C₁₆H₁₅ (space group P1̄, no. 2); rVV10; atomic volume: 9 Å^3/atom